| compound | space group | system | method | result |
|---|---|---|---|---|
| In₅Te₆ | C2/m | (0 1 0) slab | r²SCAN+rVV10 | surface energy per unit area 0.42 J/m2 |
| MoO₆Pb₂Pd | P2₁/m | - | r²SCAN+rVV10 | net spin moment 0.00 Bohr magnetons per atom |
| CsHfN₄Re | P6₃ | - | r²SCAN+rVV10 | net spin moment 0.00 Bohr magnetons per atom |
| BeCu₂GeSe₄ | I4̄ | - | r²SCAN+rVV10 | net spin moment 0.00 Bohr magnetons per atom |